{"compound": "Ba3FeSbO7", "space_group": "#63", "system": "element: Li", "method": "the filling of voids (a learned potential's choice of filling)", "Li atoms taken up per formula unit": 1}
{"compound": "Al2WO6", "space_group": "#162", "system": "element: Li", "method": "the filling of voids (r2SCAN)", "Li atoms taken up per formula unit": 2}
{"compound": "FeVSbO6", "space_group": "#102", "method": "the filling of voids (a learned potential's choice of filling)", "Li atoms taken up per formula unit": 2}